First-principles data

Calculations on Ca on Hf's site next to N on O's site in monoclinic HfO2 (space group P21/c) (charge 0, at a 3-fold site of O, C1 symmetry, local vibrational mode: the only one, mainly a stretch of O-N) with PBEsol at r2SCAN's lattice (remark: its lab check passed, but had no case like this) yield a harmonic vibrational frequency of 1036 1/cm.